Formula & Symmetry & Theory & γ (r2SCAN) [mJ/(mol K²)] \\
\hline
Ti4ZnGa5 & P4/m & r2SCAN with the coupling to phonons & 13.87 \\
BaNb4O6 & P4/mmm & r2SCAN with the coupling to phonons & 6.65 \\